rev-vdW-DF2 gives Sc6Si2GeBr6 [C2/m] a calculated band gap E_g of 0.00 eV. DFT (LDA) predicts that In₁₅Ga₉Te₁₂As₂Se₁₀ [Cm] (dopants far apart) has a calculated occupied-unoccupied gap of 0.000 eV. rMS-RPBEl gives the (111) surface plane of iron [Fm-3m] (5.9 Å thick layer) (remark: doubtful) a largest atomic spin magnetic moment of 2.834 Bohr magnetons. DFT (LDA) predicts that the (110) surface plane of NbRu₂Al [P4/mmm] (8.7 Å thick layer) has an electronic density of states near the Fermi level (within about 0.2 eV) of 0.572 states/eV per atom. DFT (LDA) predicts that a nitrogen substitutional on oxygen (NO) (next to 1 As and 3 H) in NaH₄AsO₅ [P2₁/m] (10% N substitution) has a total magnetic moment per cell of 1 Bohr magnetons and a largest atomic spin magnetic moment of 0.273 Bohr magnetons. SOGGA predicts that a neutral Nb vacancy in Ta2Nb2VN5 [P-6m2] (40-atom cell) has an electronic density of states near the Fermi level (within about 0.4 eV) of 0.246 states/eV per atom. DFT-PBEsol gives the (001) surface plane of RbInPo [Cmcm] (11.0 Å thick layer) an IP of 3.45 eV. DFT (LDA) gives the (010) surface of Li2PbO3 [C2/c] (13.9 Å film) a calculated band gap E_g of 1.06 eV. DFT (r2SCAN) predicts that Ru substituting for Pt in PtCu3 [Pm-3m] (1 in 8) has a cell length a of 3.681 Å, a ⟨d_NN⟩ (dopant site, 12-fold coordination) of 2.591 Å and a relative change in mean atomic volume of -0.207 %. DFT (r2SCAN) predicts that a neutral vacancy on the fluorine sublattice (VF) (site 3 of 3) in Pd₂InF₈ [C2/m] (33-atom host supercell) has an avg. 1NN radial relaxation around the defect (+ outward, − inward) of -0.081 Å and a maximum host-atom displacement of 0.535 Å. r²SCAN+rVV10 gives a neutral F interstitial in BaOsCoO6 [P312] (27-atom cell) a total magnetic moment per cell of 2 Bohr magnetons and a largest atomic spin magnetic moment of 0.491 Bohr magnetons. DFT (LDA) gives neutral molybdenum on the tellurium site (MoTe) (site 5 of 6) in WMo₃Se₂Te₆ [Cm] (24-atom host supercell) a calculated largest gap near E_F of 0.309 eV and a calculated occupied-unoccupied gap of 0.000 eV. HISS gives the (11-20) surface plane of YScAl₂N₄ [R3m] (4.7 Å thick layer) an electron affinity (EA) of 2.05 eV. r²SCAN-L predicts that a free-standing 2D crystal of Pd₅BiSe₂ [I4/mmm] (1-layer slab) has an electronic density of states near the Fermi level (within about 0.2 eV) of 0.588 states/eV per atom. hybrid DFT (HSE06) gives the (11-20) surface plane of SnSi₃C [R3m] (5.5 Å thick layer) an electronic density of states near the Fermi level (within about 0.2 eV) of 0.166 states/eV per atom. DFT (LDA) gives the (110) surface plane of Sc₃GaO [Cmcm] (12.7 Å thick layer) (remark: doubtful: it includes the strain energy of another functional's geometry) a surface formation energy of 1.77 J m⁻². DFT (LDA) predicts that Cs₂SrSn₂S₄ [C2/m] has an atomic volume of 29.4 Å^3/atom. DFT (LDA) gives neutral ruthenium on the hafnium site (RuHf) in HfRuNiSi₂ [I-4m2] (25-atom host supercell) an electronic density of states near the Fermi level (within about 0.4 eV) of 0.520 states/eV per atom. BLYP gives a germanium substitutional on silicon (GeSi) in barium thiosilicate [Ama2] (substituted fraction x = 1/4) (remark: doubtful: it includes the strain energy of another functional's geometry) a substitution energy of 1.13 eV. DFT-PBEsol gives Fe₇Ni₂ [P-3m1] an E_f of 0.06 eV atom⁻¹. MACE-MPA-0 (machine-learned potential) gives Mo₂Co₃NiSi₆ [Pm] an atomic volume of 13.8 Å^3/atom. TM predicts that MgHg2Te3 [Cmc21] has a calculated band gap E_g of 0.58 eV. PBEsol+DMFT predicts that IrCo4Ni [C2] has a largest paramagnetic-state d-shell local moment at long times of 0.772 Bohr magnetons, a maximum equal-time d-shell moment of 1.627 Bohr magnetons and a quasiparticle mass renormalisation of 1.953. DFT-PBEsol predicts that MnPt₆Ni₅ [P2/m] has an atomic volume of 13.0 Å^3/atom.